* Ba3MgPu2O9 (space group P-3m1, trigonal): DFT-r2SCAN nearest neighbours (Pu–O) 2.08 Å, nearest neighbours (Mg–O) 2.12 Å, nearest neighbours (Ba–O) 2.93 Å
* C9H13N5O5 (space group P2_1, monoclinic): r2SCAN+rVV10 nearest neighbours (H–O) 0.98 Å, nearest neighbours (H–N) 1.01 Å, nearest neighbours (C–H) 1.09 Å, nearest neighbours (C–O) 1.22 Å, nearest neighbours (O–N) 1.30 Å, nearest neighbours (C–N) 1.32 Å
* Co2Nb4MoSe12 (space group C2/m, monoclinic): r2SCAN+rVV10 nearest neighbours (Co–Se) 2.34 Å, nearest neighbours (Mo–Se) 2.50 Å, nearest neighbours (Nb–Se) 2.53 Å
* N2TeS2 (space group C2/m, monoclinic): r2SCAN+rVV10 nearest neighbours (N–N) 1.09 Å, nearest neighbours (Te–S) 2.68 Å
* KHgScF6 (space group P-31c, trigonal): DFT-r2SCAN nearest neighbours (Sc–F) 2.03 Å, nearest neighbours (Hg–F) 2.31 Å, nearest neighbours (K–F) 2.67 Å
* CsTlNiI4 (space group P2_1/m, monoclinic): r2SCAN+U+rVV10 nearest neighbours (Ni–I) 2.57 Å, nearest neighbours (Tl–I) 3.54 Å, nearest neighbours (Cs–I) 3.78 Å
* Y2NiRh4P3 (space group P-4m2, tetragonal): DFT-r2SCAN nearest neighbours (Rh–P) 2.26 Å, nearest neighbours (Ni–Rh) 2.37 Å, nearest neighbours (Y–Rh) 3.06 Å
* Ca3MgAg (space group P2_1/m, monoclinic): DFT-r2SCAN nearest neighbours (Ag–Ag) 2.86 Å, nearest neighbours (Ca–Ag) 3.02 Å, nearest neighbours (Ca–Mg) 3.36 Å
* LiMnAsO4 (space group Pnma, orthorhombic): r2SCAN+U nearest neighbours (As–O) 1.68 Å, nearest neighbours (Mn–O) 2.13 Å, nearest neighbours (Li–O) 2.15 Å
* Sc3Ni2Si4 (space group C2/m, monoclinic): DFT-r2SCAN nearest neighbours (Ni–Si) 2.26 Å, nearest neighbours (Sc–Si) 2.74 Å
* BaIr2In8 (space group C2/m, monoclinic): DFT-r2SCAN nearest neighbours (Ir–In) 2.63 Å, nearest neighbours (Ba–In) 3.38 Å
* Au2S (space group Pn-3m, cubic): DFT-r2SCAN nearest neighbours (Au–S) 2.29 Å
* La2Pd2Pt4Si (space group I4/mmm, tetragonal): DFT-r2SCAN nearest neighbours (Pt–Si) 2.37 Å, nearest neighbours (Pd–Si) 2.41 Å, nearest neighbours (La–Pt) 3.11 Å
* Sr2MgIr (space group R3m, rhombohedral): r2SCAN+rVV10 nearest neighbours (Mg–Ir) 2.59 Å, nearest neighbours (Sr–Ir) 3.26 Å, nearest neighbours (Sr–Mg) 3.27 Å
* NaCaPuCl6 (space group P-31c, trigonal): r2SCAN+rVV10 nearest neighbours (Ca–Cl) 2.72 Å, nearest neighbours (Pu–Cl) 2.73 Å, nearest neighbours (Na–Cl) 2.83 Å
* Cs2KFeOF5 (space group I4mm): r2SCAN+U nearest neighbours (Fe–O) 1.66 Å, nearest neighbours (Fe–F) 1.91 Å, nearest neighbours (K–F) 2.58 Å, nearest neighbours (Cs–F) 3.16 Å
* BaPtIn4 (space group Cmcm, orthorhombic): DFT-r2SCAN nearest neighbours (Pt–In) 2.67 Å, nearest neighbours (In–In) 2.98 Å, nearest neighbours (Ba–In) 3.43 Å
* Cs2NiO2 (space group I4/mmm, tetragonal): r2SCAN+U+rVV10 nearest neighbours (Ni–O) 1.69 Å, nearest neighbours (Cs–O) 3.02 Å
* CH6N6O5 (space group P-1, triclinic): r2SCAN+rVV10 nearest neighbours (H–N) 1.01 Å, nearest neighbours (O–N) 1.24 Å, nearest neighbours (C–N) 1.33 Å, nearest neighbours (N–N) 1.34 Å
* CsNaSrCl4 (space group P2_1/m, monoclinic): r2SCAN+rVV10 nearest neighbours (Na–Cl) 2.59 Å, nearest neighbours (Sr–Cl) 2.88 Å, nearest neighbours (Cs–Cl) 3.31 Å
* Ti2FeIr9 (space group P4/mmm, tetragonal): DFT-r2SCAN nearest neighbours (Fe–Ir) 2.70 Å, nearest neighbours (Ir–Ir) 2.70 Å, nearest neighbours (Ti–Ir) 2.71 Å
* C26H28O4 (space group P-1, triclinic): r2SCAN+rVV10 nearest neighbours (C–H) 1.08 Å, nearest neighbours (C–C) 1.35 Å, nearest neighbours (C–O) 1.42 Å
* H3TeSBr3 (space group P1, triclinic): r2SCAN+rVV10 nearest neighbours (H–S) 1.36 Å, nearest neighbours (H–Br) 2.07 Å, nearest neighbours (H–Te) 2.34 Å, nearest neighbours (Te–Br) 2.57 Å
* RaSrEuSbO6 (space group C2/c, monoclinic): DFT-r2SCAN nearest neighbours (Sb–O) 1.99 Å, nearest neighbours (Eu–O) 2.27 Å, nearest neighbours (Sr–O) 2.64 Å, nearest neighbours (Ra–O) 2.89 Å
* CeTb3N4 (space group P2/c, monoclinic): DFT-r2SCAN nearest neighbours (Ce–N) 2.47 Å, nearest neighbours (Tb–N) 2.47 Å
* LaMg8Cu4 (space group I4/mmm, tetragonal): DFT-r2SCAN nearest neighbours (Cu–Cu) 2.66 Å, nearest neighbours (Mg–Cu) 2.77 Å, nearest neighbours (La–Mg) 3.32 Å
* RaAu2F8 (space group I-4, tetragonal): DFT-r2SCAN nearest neighbours (Au–F) 1.92 Å, nearest neighbours (Ra–F) 2.67 Å
* MnPd3Au2 (space group Cmmm): DFT-r2SCAN nearest neighbours (Mn–Pd) 2.70 Å, nearest neighbours (Pd–Au) 2.73 Å
* RbPbVO5 (space group C2/c): DFT-r2SCAN nearest neighbours (V–O) 1.71 Å, nearest neighbours (Pb–O) 2.05 Å, nearest neighbours (Rb–O) 2.66 Å
* ZrSe (space group P6_3/mmc, hexagonal): DFT-r2SCAN nearest neighbours (Zr–Se) 2.75 Å
* CoSnTeO6 (space group P-31c, trigonal): r2SCAN+U nearest neighbours (Te–O) 1.94 Å, nearest neighbours (Sn–O) 2.06 Å, nearest neighbours (Co–O) 2.17 Å
* Ba4CaCu2Cr4F28 (space group C2, monoclinic): r2SCAN+U nearest neighbours (Cr–F) 1.76 Å, nearest neighbours (Cu–F) 1.83 Å, nearest neighbours (Ca–F) 2.29 Å, nearest neighbours (Ba–F) 2.58 Å